Calculated properties

HSE06 gives a two-dimensional (2D) nanosheet of Sb2Se2Te (R3m) (1 layer) a calculated direct gap E_g,dir of 1.292 eV. LDA gives a two-dimensional (2D) nanosheet of TiSSe (P-3m1) (3 layers) (remark: doubtful: the gap is so narrow that the bands may be crossed or inverted) a calculated direct gap E_g,dir of 0.568 eV.